According to DFT (PBEsol), La2Au6Al (P-3m1) has an elastic constant C33 of 150.5 GPa, an elastic constant C44 of 31.95 GPa, a Poisson's ratio (Hill average) of 0.393, a longitudinal speed of sound in a polycrystal of 3.270 km/s, a transverse speed of sound in a polycrystal of 1.373 km/s and an elastic Debye temperature of 167.7 K. At the r2SCAN meta-GGA level, Sb substituting for Te (site 2 of 3) in Zn2STe (Cm) (1 in 9) shows a substitution energy of 1.4 eV. At the MS-B86bl level, the (10-10) surface of VIr3 (P63/mmc) (9.4 Å film) shows a work function of 5.1 eV. According to DFT-LDA, a neutral Cu vacancy defect in tetragonal Cu1 P1 Zr4 (P4/mcc, #124) (24-atom cell) has a density of states within about 0.4 eV of the Fermi level of 0.944 states/eV per atom. According to BEEF-vdW, a neutral native Ni interstitial in cubic Cu1 Ni1 Te1 (F-43m, #216) (24-atom cell) has a density of states within about 0.4 eV of the Fermi level of 0.528 states/eV per atom. According to HSE06 hybrid DFT, orthorhombic Cu4 Ni1 Pd1 Si2 (Cmmm, #65) has a density of states within about 0.4 eV of the Fermi level of 0.240 states/eV per atom. At the r2SCAN meta-GGA level, substitutional I on the Se site in monoclinic Mo2 Se1 Te3 (P2/m, #10) (1 in 4) (remark: doubtful: it includes the strain energy of another functional's geometry) shows a substitution energy of 1.5 eV. At the EAM (force field) level, the (001) surface of AgAl (Pmmn) (18.9 Å film) shows a surface energy of 1.2 J/m2.